Simulation summary

formula	case	method	remark	effective long-range hopping barrier with the deepest site as energy zero, charge +1 [eV]
interstitial H in amorphous In-Ga-Zn-O with an In:Ga:Zn atomic ratio of 1:1:2	162-atom sample no. 1	HISS	a learned potential made the glass; the activation energy is too high, to judge by measurements	1.65
H interstitial in an amorphous In-Hf mixed oxide (In:Hf = 5:1 by moles of metal)	155-atom sample no. 5	HSE06 (relaxed in HSE06)	a learned potential made the glass; the activation energy is too high, to judge by measurements on In-Ga-Zn oxides	1.19